Calculated properties

compound & space group & case & functional & remark & result \\
\hline
W$_{4}$Ni$_{3}$ & Cm, No. 8 & (010)-oriented surface, 6.6 Å thin film & HSE & doubtful: it includes the strain energy of another functional's geometry & surface formation energy 2.87 J/m^2 \\
Co$_{3}$Pt$_{2}$Ni$_{3}$ & P$\bar{4}$m2, No. 115 & neutral antisite Pt on the Ni sublattice ($\mathrm{Pt_{Ni}}$) (next to 4 Co, 4 Ni and 4 Pt), 32-atom supercell & optB88-vdW & - & D(E) averaged from about 0.4 eV below to about 0.4 eV above E$_{F}$ 1.285 states/eV per atom; spin polarisation near the Fermi level -52.96 %; net spin magnetic moment per cell 31.05 Bohr magnetons; largest local spin magnetic moment μ$_{spin}$ 1.796 Bohr magnetons \\
Ba2Nb5O9 & P4/mmm & N substituting for O (site 4 of 4), 1 in 18 & HSE & doubtful: it includes the strain energy of another functional's geometry & ΔE$_{sub}$ 2.53 eV \\
VTe4 & - & Sn substituting for V in a sheet, 1 in 4 & r²SCAN & - & unit-cell edge length a 6.387 Å; z$_{max}$ − z$_{min}$ of the atomic positions 3.568 Å; ⟨d⟩ from the doped site to its 8 NNs 3.193 Å; areal strain based on area per atom 2.798 % \\
RbYIn$_{2}$Cl$_{6}$ & R3, No. 146 & S substitutional on Cl ($\mathrm{S_{Cl}}$) (site 2 of 2), on 1 of 24 sublattice sites & MS-PBEl & - & net spin magnetic moment per cell 1 Bohr magnetons; largest local spin magnetic moment μ$_{spin}$ 0.364 Bohr magnetons \\
Nb4N5 & I4/m & Hf substituting for Nb, 25% Hf & HISS & - & D(E) averaged from about 0.4 eV below to about 0.4 eV above E$_{F}$ 0.112 states/eV per atom \\
PtBr$_{2}$I$_{2}$ & C2/m, No. 12 & - & rVV10 & - & theoretical energy gap between occupied and unoccupied states 0.051 eV \\
Zn$_{2}$GaPN$_{4}$ & I$\bar{4}$, No. 82 & (100)-oriented surface, 8.9 Å thin film & DFT-LDA & doubtful: it includes the strain energy of another functional's geometry & surface formation energy 3.05 J/m^2 \\